Relaxed structures from a DFT study of interstitial O near the interface of amorphous SiO2 on amorphous InGaZnO4

They can include metastable forms and reference structures, such as a clean host or a free molecule. Learned potentials proposed many of the starting structures, and made any amorphous part.

A periodic cell (Ga20In20O151Si35Zn20, charge +2), relaxed in r2SCAN:
246
Lattice="11 0 0 0 11 0 0 0 26.3236" pbc="T T T"
Si 9.337 10.105 0.103
O 7.642 9.984 0.159
O 4.699 10.269 0.203
O 6.735 1.913 0.383
O 9.766 0.566 0.517
O 1.582 7.469 0.524
Zn 8.848 2.175 0.614
O 4.664 3.778 0.564
Zn 0.491 5.781 0.559
Ga 6.299 0.178 0.679
O 2.168 2.511 0.717
O 2.028 10.402 0.808
In 5.454 5.814 0.912
O 9.585 6.01 0.996
O 6.695 7.484 1.16
O 10.03 9.047 1.158
Zn 3.042 3.895 1.927
In 8.691 7.569 1.903
Ga 0.936 8.761 1.855
In 1.879 1.022 2.169
O 9.087 3.25 2.202
O 1.112 4.762 2.202
Zn 4.606 9.441 2.475
O 6.098 10.857 2.457
O 4.342 5.438 2.664
O 2.737 8.492 2.804
Ga 10.735 3.652 2.86
O 10.995 7.513 3.084
O 6.059 2.911 3.158
O 0.741 10.259 3.175
O 3.53 10.964 3.256
O 0.496 2.059 3.351
O 3.187 2.573 3.411
Zn 7.9 2.534 3.496
Zn 3.696 7.024 3.67
O 8.244 8.616 3.67
Ga 5.596 4.572 3.772
Zn 7.47 10.353 3.756
In 5.04 1.271 3.914
O 7.077 5.668 3.895
Zn 0.851 5.949 3.891
O 5.215 8.25 4.062
Ga 2.304 9.867 4.119
O 8.602 0.865 4.257
O 10.415 4.559 4.508
In 10.688 0.64 4.663
Zn 6.918 7.447 4.796
In 10.052 8.258 4.794
O 2.473 6.218 4.946
Ga 2.584 2.27 5.132
O 6.223 10.96 5.163
O 1.798 0.611 5.37
O 4.815 4.665 5.444
In 8.466 4.987 5.351
O 7.344 3.2 5.583
O 2.756 9.089 5.705
Zn 5.135 9.326 5.659
O 8.669 7.012 5.823
O 4.303 1.97 5.868
O 10.676 9.895 5.863
O 0.268 7.047 6.104
O 1.883 3.614 6.236
O 10.146 1.871 6.34
Zn 10.889 3.685 6.339
Ga 3.186 5.006 6.269
In 7.943 1.265 6.365
Ga 1.992 7.572 6.481
Ga 5.686 3.559 6.693
O 6.193 7.947 6.815
In 1.818 10.515 7.202
O 9.453 4.81 7.29
O 4.827 10.314 7.291
O 3.205 6.471 7.425
Ga 10.032 6.667 7.478
O 8.106 10.495 7.465
Ga 4.496 1.125 7.636
O 6.158 1.895 7.607
O 6.531 4.944 7.711
Zn 9.961 9.845 7.698
O 3.991 3.919 7.89
Ga 7.447 8.803 7.878
O 3.796 9.673 8.033
O 2.732 1.256 8.122
Zn 5.31 6.656 8.058
O 1.496 8.604 8.159
O 9.174 8.12 8.287
Zn 10.355 1.698 8.372
O 8.497 2.241 8.444
O 0.265 0.01 8.543
Ga 2.406 3.044 8.459
Ga 7.934 4.056 8.609
O 0.572 3.262 8.742
O 0.396 6.144 8.741
Ga 6.82 1.432 9.389
In 2.27 6.984 9.402
O 5.021 0.665 9.643
Ga 10.76 4.692 9.637
O 4.372 7.571 9.577
O 6.838 9.03 9.623
Zn 4.911 4.192 9.825
O 6.647 3.245 9.946
O 8.93 4.909 9.932
Zn 0.93 9.638 10.009
In 4.813 9.555 10.027
O 3.168 3.027 10.236
O 3.388 5.56 10.587
O 6.191 5.899 10.577
O 7.66 0.635 10.836
O 2.833 10.108 10.849
In 8.377 9.526 10.926
O 10.31 10.283 10.883
In 3.151 1.124 10.976
O 1.36 8.002 11.092
Ga 7.893 5.801 11.25
O 0.493 4.95 11.32
O 9.76 2.478 11.402
Ga 4.734 6.666 11.376
Zn 2.323 4.227 11.514
O 8.905 7.288 11.676
Ga 10.575 0.866 11.831
In 7.731 2.606 11.809
O 1.266 1.595 11.941
O 4.767 8.482 12.068
O 5.704 2.486 12.375
In 0.138 6.889 12.361
Zn 10.505 3.833 12.603
O 7.68 4.576 12.628
In 2.665 8.932 12.789
O 7.568 9.455 12.868
O 3.59 1.091 13.064
O 4.539 5.685 13.097
O 9.893 0.04 13.404
O 2.412 4.151 13.448
O 2.174 6.854 13.389
Si 5.088 1.504 13.55
O 10.233 5.489 13.649
Zn 8.499 7.862 13.592
Ga 5.738 9.168 13.582
O 5.918 0.107 13.665
O 10.392 8.383 13.681
Zn 7.899 0.175 13.766
O 1.332 10.185 13.779
In 5.981 4.221 13.889
Si 3.081 5.594 13.912
In 1.864 2.018 13.976
O 8.182 2.068 14.017
O 10.814 2.664 14.111
Si 10.801 9.877 14.158
O 6.618 7.709 14.4
O 4.053 9.197 14.53
O 5.098 2.535 14.773
Si 9.436 2.529 14.977
Si 9.752 5.437 15.198
O 8.637 6.633 15.397
O 9.065 4.012 15.521
O 3.391 5.623 15.493
O 6.346 5.269 15.551
Si 6.984 6.704 15.646
O 10.315 10.002 15.707
O 2.151 2.024 15.941
O 0.025 5.672 16.137
Si 4.028 9.678 16.108
O 9.712 1.529 16.206
O 5.358 10.579 16.275
O 2.716 10.513 16.508
O 7.867 10.762 16.46
Si 9.473 10.995 16.667
Si 3.571 5.097 17.026
Si 2.457 1.006 17.134
O 4.385 3.722 17.05
O 6.629 7.393 17.052
O 4.198 8.443 17.116
Si 6.485 0.171 17.255
O 6.287 1.771 17.389
O 2.075 4.926 17.637
Si 0.565 5.503 17.646
Si 4.947 2.521 17.949
Si 5.24 7.484 17.899
O 3.766 1.412 18.014
O 4.441 6.09 17.972
O 1.213 0.976 18.156
O 9.899 10.759 18.192
O 0.558 6.994 18.282
O 10.571 4.538 18.486
O 6.444 10.518 18.733
Si 10.901 0.723 19.04
O 10.046 2.071 19.297
O 5.725 8.063 19.338
O 5.346 3.099 19.411
O 2.591 8.076 19.622
Si 1.128 7.382 19.732
Si 10.337 3.579 19.768
Si 5.846 9.592 19.914
O 4.317 9.951 20.327
O 0.326 0.051 20.432
O 3.128 4.072 20.413
O 0.145 8.421 20.485
O 1.28 6.032 20.597
O 0.666 3.504 20.676
Si 4.704 3.874 20.66
O 9.12 4.133 20.706
O 5.304 5.37 20.87
Si 3.319 8.808 20.88
Si 1.768 4.583 21.092
Si 0.607 9.74 21.318
O 6.695 9.757 21.273
O 2.167 9.56 21.728
O 4.059 7.654 21.764
O 4.942 3.022 22.013
Si 5.036 6.406 22.082
Si 8.825 3.965 22.285
O 7.529 3.047 22.532
O 6.493 6.974 22.459
O 1.937 4.701 22.691
O 10.803 9.876 22.691
Si 6.718 10.372 22.791
O 6.05 0.843 22.855
O 8.92 8.053 22.864
Si 6.093 2.441 22.977
O 10.158 3.402 23.008
O 8.562 5.407 23.052
O 8.296 10.607 23.122
Si 7.881 6.887 23.232
O 4.398 5.55 23.336
Si 9.433 9.506 23.407
Si 2.95 5.032 23.889
O 6.031 9.413 23.883
O 5.763 2.895 24.505
Si 10.588 3.41 24.571
O 0.752 2.317 24.813
O 2.994 3.661 24.775
O 2.397 6.303 24.751
O 7.62 6.935 24.848
O 9.735 9.483 24.99
O 2.847 9.063 25.086
O 3.005 0.891 25.158
O 10.933 4.901 25.17
O 9.157 3.153 25.337
Si 2.261 2.348 25.418
In 8.743 5.261 25.616
In 6.236 8.433 25.63
Si 2.783 7.548 25.711
Si 3.126 10.443 25.92
Si 5.958 3.229 26.067
O 4.341 7.288 26.201
O 6.906 4.556 26.297

A periodic cell (Ga20In20O151Si35Zn20, charge +2), relaxed in r2SCAN:
246
Lattice="11 0 0 0 11 0 0 0 26.3236" pbc="T T T"
O 7.581 9.872 0.23
Si 9.283 10.002 0.167
O 4.589 10.178 0.317
O 6.66 1.793 0.373
O 4.618 3.682 0.538
Zn 0.418 5.599 0.515
O 1.516 7.293 0.541
O 9.695 0.456 0.615
Zn 8.794 2.078 0.56
O 2.106 2.511 0.648
Ga 6.222 0.063 0.711
In 5.408 5.702 0.907
O 9.519 5.902 0.888
O 1.889 10.354 0.863
O 6.631 7.371 1.152
O 9.973 8.92 1.209
Zn 2.986 3.854 1.905
In 8.611 7.382 1.905
Ga 0.771 8.46 1.9
In 1.852 1.036 2.087
O 9.014 3.179 2.145
O 1.039 4.616 2.185
O 6.019 10.818 2.522
Zn 4.535 9.338 2.592
O 4.268 5.336 2.657
Ga 10.661 3.506 2.831
O 2.469 8.388 2.849
O 10.767 7.217 3.018
O 0.351 1.839 3.244
O 5.978 2.857 3.156
O 3.351 10.845 3.225
O 3.048 2.466 3.366
Zn 7.817 2.462 3.414
Zn 3.567 6.923 3.638
O 8.126 8.536 3.623
O 0.321 9.815 3.686
In 4.897 1.209 3.784
Ga 5.552 4.523 3.797
O 7.029 5.638 3.845
Zn 7.451 10.301 3.782
Zn 0.766 5.784 3.882
O 5.04 8.129 4.109
Ga 2.134 9.783 4.151
O 8.466 0.859 4.307
O 10.362 4.404 4.49
In 10.566 0.575 4.715
In 9.961 8.242 4.676
Zn 6.8 7.421 4.779
O 2.362 6.115 4.926
Ga 2.512 2.142 5.145
O 5.905 10.539 5.12
In 8.435 4.962 5.302
O 1.666 0.485 5.409
O 4.778 4.611 5.46
O 7.258 3.247 5.624
O 4.26 1.79 5.704
O 2.72 9.002 5.695
O 8.621 6.971 5.813
O 0.166 7.171 6.043
Zn 4.778 8.996 6.009
O 1.876 3.548 6.168
O 9.909 9.859 6.156
Ga 3.151 4.974 6.298
O 6.31 0.171 6.371
O 10.169 1.83 6.357
Zn 10.919 3.633 6.381
Ga 1.916 7.494 6.426
In 8.04 1.46 6.46
O 8.527 10.19 6.591
Ga 5.679 3.672 6.816
O 6.247 7.923 6.861
O 9.46 4.734 7.228
Ga 4.675 0.899 7.334
In 2.123 10.525 7.336
O 3.077 6.463 7.395
Ga 10.008 6.551 7.408
O 4.232 10.099 7.627
O 6.64 5.008 7.743
Ga 7.654 8.808 7.663
O 6.003 2.08 7.826
O 3.963 4.003 7.87
O 2.937 1.316 8.034
O 1.492 8.607 8.055
Zn 10.607 9.289 8.081
O 9.222 8.012 8.305
Zn 10.411 1.611 8.433
Zn 5.747 6.686 8.422
O 8.506 2.202 8.454
Ga 2.475 2.997 8.491
O 0.413 10.974 8.517
Ga 7.992 4.048 8.648
O 0.433 6.109 8.64
O 0.616 3.226 8.721
O 7.019 9.497 9.265
In 2.323 7.005 9.363
O 4.395 7.711 9.473
Ga 6.661 1.579 9.59
Ga 10.855 4.685 9.645
Zn 4.861 4.17 9.824
In 4.837 9.668 9.753
O 5.048 0.702 9.947
O 9.02 4.951 9.899
O 6.671 3.43 10.008
O 3.196 3.053 10.253
Zn 1.037 9.854 10.306
O 6.391 6.32 10.421
O 3.571 5.611 10.546
O 2.891 10.181 10.833
O 7.733 0.842 10.887
In 8.368 9.788 10.855
O 10.326 10.5 10.854
O 1.423 8.038 11.025
In 3.284 1.185 11.128
Ga 8.013 5.924 11.202
O 0.623 5.044 11.284
Ga 4.844 6.787 11.345
O 9.857 2.635 11.415
Zn 2.442 4.326 11.522
O 9.059 7.373 11.618
Ga 10.637 1.029 11.907
In 7.828 2.76 11.893
O 1.364 1.667 12.014
O 4.838 8.57 12.03
In 0.189 6.974 12.335
O 5.77 2.548 12.384
Zn 10.684 3.927 12.635
O 7.647 4.754 12.58
In 2.789 8.973 12.802
O 7.612 9.542 12.752
O 4.619 5.786 13.067
O 3.682 1.166 13.19
O 9.971 0.116 13.423
O 2.503 4.231 13.448
O 2.244 6.925 13.37
Zn 8.561 7.966 13.5
Ga 5.822 9.266 13.542
Si 5.205 1.601 13.613
O 10.29 5.57 13.632
O 6.018 0.188 13.722
Zn 7.979 0.251 13.743
O 10.448 8.453 13.67
O 1.409 10.206 13.736
In 6.022 4.31 13.928
Si 3.168 5.682 13.9
O 8.283 2.164 14.003
In 1.966 2.116 14.061
O 10.909 2.73 14.139
Si 10.881 9.937 14.152
O 6.74 7.843 14.386
O 4.147 9.254 14.523
O 5.224 2.618 14.836
Si 9.521 2.606 14.99
Si 9.816 5.524 15.188
O 8.72 6.72 15.418
O 9.143 4.093 15.521
O 6.405 5.406 15.547
O 3.476 5.681 15.481
Si 7.072 6.828 15.635
O 10.404 10.067 15.704
O 2.12 2.097 16.036
O 0.109 5.739 16.11
Si 4.094 9.736 16.102
O 9.758 1.584 16.212
O 5.431 10.611 16.313
O 2.782 10.586 16.47
O 7.939 10.792 16.504
Si 9.544 0.042 16.668
Si 3.641 5.154 17.02
O 6.684 7.521 17.036
O 4.432 3.769 17.07
O 4.216 8.492 17.111
Si 2.509 1.046 17.171
Si 6.556 0.206 17.291
O 6.365 1.808 17.413
O 2.139 5.013 17.63
Si 0.618 5.557 17.625
Si 5.013 2.557 17.941
Si 5.289 7.551 17.876
O 3.842 1.441 18.017
O 4.522 6.142 17.957
O 9.985 10.773 18.185
O 1.326 0.939 18.264
O 0.568 7.036 18.289
O 10.621 4.569 18.446
O 6.487 10.565 18.782
Si 10.958 0.729 19.067
O 10.095 2.087 19.253
O 5.744 8.101 19.337
O 5.403 3.124 19.415
O 2.597 8.132 19.63
Si 10.357 3.6 19.713
Si 1.145 7.415 19.736
Si 5.87 9.616 19.936
O 3.136 4.056 20.367
O 4.344 9.977 20.369
O 0.278 0.068 20.499
O 0.155 8.429 20.518
O 0.666 3.532 20.648
Si 4.708 3.872 20.644
O 9.118 4.133 20.647
O 1.328 6.055 20.582
O 5.284 5.373 20.88
Si 3.324 8.843 20.898
Si 1.787 4.591 21.049
O 6.709 9.719 21.313
Si 0.599 9.749 21.36
O 4.043 7.666 21.779
O 2.169 9.592 21.752
O 4.914 3.008 22.002
Si 5.014 6.41 22.084
Si 8.807 3.927 22.216
O 7.502 3.022 22.464
O 6.477 6.976 22.453
O 1.948 4.676 22.651
O 10.798 9.838 22.747
O 6.04 0.813 22.836
Si 6.706 10.339 22.825
Si 6.077 2.41 22.94
O 10.123 3.329 22.942
O 8.914 8.01 22.899
O 8.541 5.359 23.023
Si 7.863 6.843 23.219
O 8.279 10.562 23.188
O 4.39 5.544 23.345
Si 9.422 9.462 23.453
Si 2.946 4.972 23.86
O 5.993 9.416 23.942
O 5.768 2.85 24.479
Si 10.551 3.293 24.502
O 0.731 2.21 24.733
O 2.987 3.567 24.701
O 2.36 6.206 24.757
O 7.568 6.844 24.831
O 9.696 9.414 25.045
O 10.896 4.772 25.117
O 2.958 0.793 25.204
O 2.749 8.974 25.173
O 9.119 3.015 25.266
Si 2.23 2.277 25.358
In 8.686 5.131 25.529
In 6.197 8.325 25.625
Si 2.722 7.436 25.74
Si 3.027 10.357 25.999
Si 5.92 3.132 26.052
O 4.285 7.194 26.222
O 6.883 4.44 26.317

A periodic cell (Ga20In20O151Si35Zn20, charge +2), relaxed in r2SCAN:
246
Lattice="11 0 0 0 11 0 0 0 26.3236" pbc="T T T"
Si 9.342 10.172 0.072
O 7.65 10.004 0.221
O 4.702 10.303 0.184
O 6.71 1.927 0.418
O 9.779 0.633 0.451
Zn 0.496 5.829 0.464
O 1.585 7.515 0.509
Zn 8.825 2.214 0.586
O 4.643 3.801 0.584
Ga 6.283 0.19 0.733
O 2.149 2.562 0.705
O 2.038 10.453 0.836
In 5.413 5.827 0.91
O 9.594 6.073 0.907
O 10.085 9.124 1.107
O 6.646 7.506 1.159
In 8.689 7.664 1.709
Ga 0.948 8.838 1.821
Zn 3 3.932 1.943
O 9.012 3.377 2.106
O 1.079 4.823 2.135
In 1.867 1.107 2.18
O 6.032 10.85 2.509
Zn 4.533 9.493 2.573
O 4.303 5.499 2.689
Ga 10.636 3.783 2.797
O 2.697 8.559 2.815
O 0.011 7.575 3.053
O 0.418 2.18 3.25
O 5.958 2.904 3.162
O 0.663 10.33 3.191
O 3.472 0.025 3.334
O 3.116 2.615 3.437
Zn 7.837 2.686 3.416
O 8.216 8.655 3.478
Zn 3.622 7.08 3.726
Ga 5.509 4.557 3.797
Zn 0.871 5.987 3.774
Zn 7.471 10.402 3.775
O 7.02 5.639 3.886
In 5.05 1.243 4.009
O 8.534 0.992 4.118
Ga 2.217 9.93 4.139
O 5.079 8.358 4.227
Zn 6.784 7.509 4.33
O 10.286 4.75 4.422
In 10.603 0.783 4.542
In 9.944 8.18 4.696
O 2.386 6.228 4.955
Ga 2.533 2.25 5.156
O 6.288 10.946 5.303
O 1.641 0.629 5.393
O 7.274 3.27 5.547
O 4.775 4.642 5.481
In 8.286 5.134 5.522
O 2.416 9.082 5.709
O 10.041 10.011 5.728
O 8.322 7.3 5.763
O 4.23 1.891 5.887
Zn 5.161 9.35 5.981
Zn 10.878 3.835 6.131
In 7.925 1.347 6.244
O 10.081 2.046 6.171
O 1.86 3.623 6.244
O 0.101 7.178 6.18
Ga 3.155 5.021 6.284
Ga 1.873 7.548 6.529
O 8.822 10.198 6.54
Ga 5.659 3.553 6.757
O 9.532 4.919 7.227
O 6.119 8.037 7.157
Ga 7.846 8.525 7.216
In 1.951 10.521 7.268
O 2.962 6.401 7.46
O 4.2 10.176 7.47
Ga 4.523 0.995 7.621
O 6.176 1.828 7.558
O 6.71 4.916 7.666
Ga 10.226 6.623 7.721
O 4.049 3.915 7.915
Zn 10.461 1.783 8.125
O 2.762 1.278 8.205
O 0.248 0.066 8.32
O 9.222 8.036 8.349
O 1.618 8.636 8.281
O 8.528 2.117 8.368
Ga 2.446 3.053 8.485
Zn 5.825 6.625 8.497
Zn 9.793 9.912 8.579
O 7.547 10.169 8.622
Ga 7.96 3.926 8.678
O 0.616 3.253 8.776
O 0.475 6.1 8.946
Ga 6.917 1.265 9.392
In 2.391 6.941 9.457
O 5.082 0.667 9.617
O 4.436 7.609 9.558
In 4.74 9.598 9.562
O 6.96 9.26 9.654
Ga 10.822 4.584 9.775
O 6.682 3.164 9.915
Zn 4.909 4.029 9.901
O 8.983 4.893 9.905
Zn 1.076 9.563 10.06
O 3.187 3.014 10.27
O 6.317 6.053 10.461
O 3.544 5.523 10.619
O 10.278 10.257 10.61
O 2.914 10.079 10.707
O 7.741 0.633 10.947
In 3.174 1.088 10.949
O 1.469 7.957 11.174
In 8.38 9.567 11.249
Ga 7.966 5.791 11.261
O 9.772 2.535 11.351
O 0.587 4.912 11.412
Ga 4.822 6.672 11.418
Zn 2.44 4.23 11.59
Ga 10.549 0.88 11.671
O 8.905 7.312 11.717
O 1.263 1.507 11.878
In 7.736 2.558 11.865
O 4.804 8.42 12.132
O 5.692 2.456 12.345
In 0.253 6.837 12.442
Zn 10.559 3.788 12.647
O 7.634 4.562 12.593
In 2.759 8.892 12.801
O 3.589 1.054 13.025
O 4.598 5.619 13.119
O 7.625 9.399 13.143
O 9.9 10.945 13.18
O 2.237 6.802 13.446
Si 5.092 1.468 13.527
O 2.467 4.097 13.508
O 5.895 0.057 13.632
Ga 5.751 9.095 13.648
O 10.205 5.475 13.651
Zn 8.552 7.75 13.691
O 10.458 8.351 13.674
O 1.379 10.182 13.719
In 5.982 4.135 13.95
Zn 7.843 0.149 14.017
In 1.868 1.892 13.96
O 8.23 2.031 14.048
Si 3.147 5.54 13.953
Si 10.83 9.882 14.048
O 10.848 2.6 14.122
O 6.556 7.57 14.438
O 4.058 9.151 14.578
O 5.117 2.438 14.791
Si 9.477 2.517 14.996
Si 9.772 5.421 15.214
O 8.652 6.609 15.437
O 9.108 3.995 15.537
O 3.464 5.604 15.531
O 6.429 5.142 15.62
O 10.309 10.075 15.586
Si 6.98 6.614 15.683
O 2.13 1.938 15.929
O 0.065 5.664 16.121
Si 4.041 9.635 16.148
O 9.738 1.55 16.251
O 5.374 10.545 16.281
O 7.881 10.784 16.389
Si 9.499 0.001 16.631
O 2.722 10.449 16.558
Si 2.459 0.962 17.142
O 4.38 3.682 17.079
Si 3.592 5.066 17.062
O 6.655 7.309 17.096
Si 6.501 0.15 17.247
O 4.244 8.408 17.159
O 6.301 1.741 17.425
Si 0.576 5.492 17.641
O 2.084 4.915 17.651
Si 5.271 7.432 17.937
O 3.773 1.366 18.02
Si 4.946 2.481 17.969
O 4.455 6.049 18.025
O 9.914 10.723 18.15
O 1.228 0.942 18.187
O 0.551 6.985 18.27
O 10.566 4.529 18.466
O 6.513 10.453 18.704
Si 10.889 0.705 19.025
O 10.032 2.057 19.267
O 5.335 3.06 19.438
O 5.759 8.022 19.372
O 2.586 8.076 19.595
Si 10.319 3.566 19.744
Si 1.128 7.376 19.716
Si 5.872 9.568 19.897
O 4.336 9.944 20.268
O 0.254 0.04 20.438
O 3.11 4.048 20.411
O 0.149 8.41 20.48
O 1.284 6.025 20.577
O 0.643 3.5 20.661
Si 4.685 3.861 20.666
O 9.095 4.125 20.678
Si 3.321 8.823 20.837
O 5.278 5.363 20.866
Si 1.75 4.573 21.078
Si 0.603 9.736 21.306
O 6.695 9.768 21.265
O 4.045 7.673 21.741
O 2.177 9.598 21.677
O 4.911 3.037 22.041
Si 5.014 6.418 22.062
Si 8.805 3.982 22.26
O 6.47 6.984 22.445
O 7.501 3.082 22.534
O 1.914 4.705 22.679
O 10.829 9.84 22.701
O 6.052 0.862 22.846
O 8.891 8.073 22.845
Si 6.736 10.401 22.771
Si 6.075 2.458 22.988
O 10.141 3.415 22.971
O 8.548 5.43 23.032
O 8.321 10.647 23.061
Si 7.856 6.907 23.22
O 4.37 5.58 23.325
Si 9.425 9.521 23.376
Si 2.921 5.065 23.872
O 6.075 9.441 23.878
O 5.748 2.89 24.526
Si 10.573 3.424 24.533
O 2.361 6.35 24.721
O 0.744 2.339 24.787
O 2.977 3.708 24.779
O 7.594 6.954 24.839
O 9.68 9.507 24.967
O 10.92 4.915 25.123
O 2.837 9.113 25.088
O 2.995 0.931 25.167
O 9.135 3.169 25.289
Si 2.244 2.389 25.41
In 8.714 5.257 25.575
In 6.198 8.463 25.623
Si 2.771 7.587 25.685
Si 3.125 10.488 25.929
Si 5.936 3.241 26.085
O 4.327 7.302 26.163
O 6.881 4.572 26.298

A periodic cell (Ga20In20O151Si35Zn20, charge +2), relaxed in r2SCAN:
246
Lattice="11 0 0 0 11 0 0 0 26.3236" pbc="T T T"
Si 9.357 10.092 0.095
O 7.663 9.925 0.239
O 4.698 10.21 0.266
O 6.728 1.838 0.406
O 9.798 0.546 0.503
Zn 8.845 2.129 0.541
Zn 0.503 5.711 0.491
O 1.586 7.407 0.53
O 4.667 3.702 0.593
O 2.135 2.472 0.722
Ga 6.302 0.107 0.778
In 5.434 5.733 0.928
O 9.6 5.966 0.89
O 2.028 10.37 0.861
O 10.102 9.028 1.109
O 6.653 7.421 1.175
In 8.715 7.561 1.691
Ga 0.941 8.711 1.849
Zn 2.996 3.832 1.956
O 9.043 3.265 2.093
In 1.853 1.004 2.208
O 1.068 4.694 2.166
Zn 4.529 9.402 2.527
O 6.063 10.77 2.555
O 4.28 5.378 2.68
Ga 10.675 3.594 2.814
O 2.684 8.442 2.816
O 10.967 7.434 3.05
O 5.948 2.743 3.188
O 0.656 10.163 3.236
O 0.388 1.985 3.326
Zn 7.823 2.494 3.301
O 3.472 10.92 3.331
O 8.208 8.562 3.438
O 3.078 2.52 3.461
O 7.001 5.484 3.734
Zn 3.625 6.972 3.718
Ga 5.483 4.408 3.772
Zn 0.839 5.873 3.811
Zn 7.488 10.29 3.845
In 5.058 1.091 4.069
Zn 6.753 7.364 4.141
Ga 2.238 9.809 4.149
O 8.511 0.917 4.177
O 5.085 8.268 4.164
O 10.338 4.54 4.452
In 10.575 0.562 4.645
In 9.952 8.196 4.674
O 2.393 6.113 4.959
Ga 2.51 2.126 5.174
In 8.377 4.962 5.286
O 1.638 0.489 5.428
O 6.324 10.807 5.389
O 4.752 4.515 5.453
O 7.265 3.22 5.598
O 8.303 7.075 5.594
O 2.605 8.974 5.708
O 9.833 9.9 5.768
O 4.186 1.716 5.898
Zn 5.102 9.227 5.993
O 0.132 7.077 6.103
Zn 10.841 3.623 6.237
In 7.908 1.291 6.302
O 10.058 1.839 6.286
O 1.846 3.5 6.303
Ga 3.155 4.922 6.301
Ga 1.915 7.461 6.488
Ga 5.7 3.575 6.782
O 5.919 7.692 6.994
O 9.459 4.83 7.167
Ga 7.67 7.794 7.172
In 2.048 10.432 7.285
O 3.016 6.337 7.466
O 6.156 1.849 7.573
Ga 10.297 6.455 7.638
O 4.239 10.113 7.554
Ga 4.532 0.949 7.665
O 6.631 4.98 7.694
Zn 9.993 9.665 7.688
O 4.026 3.857 7.888
O 9.2 7.888 8.146
O 7.151 9.715 8.092
O 2.76 1.217 8.248
O 1.51 8.533 8.168
O 8.13 10.75 8.15
Zn 10.384 1.611 8.294
O 0.269 10.898 8.342
O 8.535 2.281 8.434
Ga 2.391 2.995 8.439
Zn 5.476 6.514 8.493
Ga 7.984 4.067 8.612
O 0.554 3.137 8.803
O 0.503 5.92 8.875
Ga 6.918 1.463 9.379
O 6.935 9.185 9.445
In 2.296 6.932 9.45
O 5.117 0.695 9.647
O 4.297 7.674 9.571
In 4.694 9.643 9.727
Ga 10.784 4.469 9.842
O 6.655 3.312 9.903
Zn 4.847 4.027 9.898
O 8.982 4.996 9.874
Zn 0.957 9.67 10
O 3.128 3.045 10.236
O 6.313 6.247 10.443
O 3.567 5.535 10.591
O 2.822 10.169 10.723
O 10.379 10.478 10.787
O 7.737 0.767 10.892
In 8.465 9.732 10.945
In 3.138 1.16 11.002
O 1.395 8.029 11.089
Ga 7.962 5.931 11.198
O 9.817 2.691 11.367
O 0.582 4.994 11.412
Ga 4.794 6.756 11.397
Zn 2.416 4.279 11.568
O 8.995 7.404 11.609
Ga 10.597 1.036 11.804
In 7.754 2.733 11.815
O 1.294 1.711 11.981
O 4.773 8.569 12.039
O 5.711 2.558 12.322
In 0.166 6.957 12.382
O 7.614 4.723 12.549
Zn 10.596 3.921 12.727
In 2.711 8.977 12.771
O 7.572 9.526 12.786
O 3.619 1.145 13.059
O 4.585 5.78 13.107
O 9.907 0.129 13.325
O 2.204 6.911 13.4
Si 5.125 1.592 13.526
O 2.479 4.212 13.489
Zn 8.516 7.954 13.548
Ga 5.756 9.259 13.544
O 5.946 0.186 13.664
Zn 7.91 0.272 13.711
O 10.196 5.601 13.665
O 10.403 8.48 13.651
O 1.361 10.255 13.708
In 5.995 4.276 13.919
Si 3.13 5.669 13.931
In 1.92 2.073 14.021
O 8.219 2.179 13.978
Si 10.824 9.981 14.098
O 10.85 2.711 14.176
O 6.665 7.82 14.383
O 4.074 9.254 14.516
O 5.12 2.593 14.766
Si 9.441 2.612 14.994
Si 9.744 5.535 15.225
O 8.657 6.742 15.45
O 9.064 4.101 15.523
O 6.376 5.373 15.539
O 3.434 5.692 15.51
Si 6.999 6.814 15.638
O 10.347 10.129 15.647
O 2.131 2.098 15.986
O 0.045 5.725 16.139
Si 4.034 9.726 16.097
O 9.652 1.609 16.231
O 5.379 10.597 16.29
O 2.728 10.582 16.476
O 7.884 10.772 16.485
Si 9.481 0.054 16.653
Si 3.597 5.134 17.035
O 6.604 7.499 17.036
Si 2.474 1.059 17.145
O 4.42 3.767 17.063
O 4.154 8.487 17.111
Si 6.502 0.194 17.268
O 6.317 1.797 17.391
O 2.094 4.949 17.63
Si 0.584 5.523 17.643
Si 4.978 2.552 17.944
Si 5.218 7.543 17.886
O 3.797 1.445 18.014
O 4.45 6.135 17.984
O 1.259 1 18.202
O 9.946 10.778 18.161
O 0.575 7 18.307
O 10.583 4.548 18.469
O 6.442 10.559 18.759
Si 10.924 0.735 19.041
O 10.05 2.075 19.291
O 5.699 8.1 19.335
O 5.377 3.116 19.417
O 2.603 8.092 19.648
Si 10.338 3.587 19.747
Si 1.147 7.385 19.754
Si 5.838 9.618 19.924
O 0.311 0.049 20.44
O 3.134 4.055 20.401
O 4.316 9.979 20.365
O 0.153 8.415 20.507
O 1.312 6.037 20.624
O 0.666 3.513 20.656
Si 4.711 3.876 20.658
O 9.116 4.143 20.688
O 5.287 5.38 20.881
Si 3.323 8.827 20.906
Si 1.779 4.571 21.085
Si 0.606 9.745 21.327
O 6.69 9.732 21.289
O 4.059 7.67 21.797
O 2.164 9.574 21.751
O 4.942 3.029 22.02
Si 5.021 6.406 22.098
Si 8.826 3.947 22.263
O 7.527 3.036 22.524
O 6.483 6.958 22.487
O 1.946 4.646 22.689
O 10.794 9.871 22.698
O 6.038 0.829 22.834
Si 6.709 10.36 22.797
O 8.909 8.035 22.861
Si 6.091 2.424 22.971
O 10.167 3.367 22.957
O 8.561 5.382 23.068
O 8.287 10.601 23.12
Si 7.877 6.87 23.244
O 4.388 5.537 23.349
Si 9.418 9.494 23.394
Si 2.944 4.994 23.89
O 6.033 9.419 23.917
O 5.769 2.842 24.514
Si 10.601 3.343 24.518
O 2.374 6.269 24.744
O 0.767 2.251 24.775
O 2.993 3.63 24.794
O 7.62 6.912 24.864
O 9.702 9.459 24.979
O 10.947 4.822 25.13
O 2.849 9.029 25.129
O 3.02 0.849 25.202
O 9.153 3.081 25.256
Si 2.258 2.307 25.424
In 8.729 5.171 25.549
In 6.199 8.391 25.638
Si 2.779 7.498 25.716
Si 3.128 10.405 25.969
Si 5.954 3.159 26.08
O 4.337 7.216 26.193
O 6.904 4.488 26.3
